First-principles data

La$_2$PdSn$_6$ (space group Amm2, #38); r2SCAN meta-GGA (remark: metallic, and in good metals electrons carry most of the heat); ratio of bulk to shear moduli (K/G) 1.67; longitudinal sound velocity v$_L$ 3.97 km s⁻¹; v$_t$ 2.29 km s⁻¹; Debye-averaged speed of sound 2.54 km s⁻¹; θ$_{Debye}$ 251 K; κ$_{ph}$,min 0.52 W/m-K
K$_2$PaCl$_4$F$_2$ (space group C2/m, #12); r²SCAN+rVV10 shifted to the HSE06 gap; n at 589 nm along the indicatrix axis 46° from the crystallographic c axis 1.60; refractive index for 589 nm light polarised at an angle of 36° to the a-axis 1.65; RI at 589 nm (along b) 1.67
La2NiSn (space group Pnma); r2SCAN meta-GGA; real dielectric function ε$_1$(633 nm) 1.7; imaginary part of the dielectric function at 633 nm 18
Ag2Cr2RhS6 (space group C2/m); r2SCAN meta-GGA; D(E$_F$) 0.13 per eV per atom